- reaction NH3* + F* → NH2* + HF* on Ru(0001) precovered with 5.9 N per nm², 1.02 nm² cell: harmonic transition-state theory on RPBE//rev-vdW-DF2 log10(kf/s⁻¹) at 200 °C, per site at unit coverages 0.5, log10(kf/s⁻¹) at 300 °C, per site at unit coverages 2.7, log10(kf/s⁻¹) at 400 °C, per site at unit coverages 4.2, 300 °C reverse rate constant per site at unit coverages, log10(k/s⁻¹) 8.6
- N2H4(ads) → NH2NH(ads) + H(ads) on Mo(110) at a (CH3)3CN precoverage of 1.7 nm⁻², 1.75 nm² cell: harmonic transition-state theory on rev-vdW-DF2 (remark: this method missed its lab check on clean surfaces' barriers) log10 of the forward rate constant in s⁻¹ at 200 °C 8.9, log10 of the forward rate constant in s⁻¹ at 300 °C 9.6, log10 of the forward rate constant in s⁻¹ at 400 °C 10.1, 300 °C reverse rate constant per site at unit coverages, log10(k/s⁻¹) -2.9